| compound | symmetry | system | functional | remark | result |
|---|---|---|---|---|---|
| TmFe4Si2 | P42/mnm | (100) surface, 3.5 Å film | DFT (PBEsol) | - | γ_surf 2.4 J/m2 |
| FePd2Zn | #123 | - | WC | - | magnetization M 0.8 μB/atom |
| BaRu2BP | I4mm | (100) surface, 8.0 Å film | PET-OMAD-S (machine-learned potential) | - | γ_surf 1.7 J/m2 |
| Nb3WMo2 | #65 | neutral niobium-site vacancy (next to 4 Nb and 4 W), 24-atom cell, from the pure elements | r2SCAN+SOC | doubtful: it includes the strain energy of another functional's geometry | defect formation energy 3.8 eV |
| NbWSe3Te | #156 | antimony atom occupying a tellurium lattice site (site 2 of 2), 1 in 6 | HSE12 | - | density of states within about 0.4 eV of the Fermi energy 0.441 states/eV per atom |
| NaLiMnBr2Cl2 | #6 | - | GW (G0W0 from r2SCAN) | - | theoretical band-gap energy 5.7 eV |
| Co8Al7W | #227 | far pair | r2SCAN+rVV10 | - | density of states within about 0.4 eV of the Fermi energy 0.444 states/eV per atom; spin polarization near the Fermi level 43.99 %; total magnetic moment per cell 6.981 μ_B; largest single-site spin moment (m_max) 0.702 μ_B |
| CaIn2SnO6 | #146 | neutral fluorine interstitial defect, 30-atom cell, from the pure elements | r2SCAN meta-GGA | - | defect formation energy 0.0 eV |
| (10-10) Sc6Sn2Si surface | #189 | 19.9 Å film | r2SCAN meta-GGA | - | mean nearest-neighbour distance 2.873 Å; slab thickness d between the centres of the outermost atoms 18.15 Å; shortest nearest-neighbor distance 2.744 Å |
| GeSiC | P1 | neutral Si-on-C antisite (site 4 of 4), 48-atom cell | r2SCAN+rVV10+SOC | - | density of states within about 0.4 eV of the Fermi energy 0.136 states/eV per atom |
| (11-20) iridium monoboride surface | #187 | 7.5 Å film | SOGGA | - | theoretical band-gap energy 0.0 eV |
| ScTaFe4 | #216 | hafnium atom occupying a tantalum lattice site, 1 in 4 | AM05 | doubtful: it includes the strain energy of another functional's geometry | ΔE_sub -0.5 eV |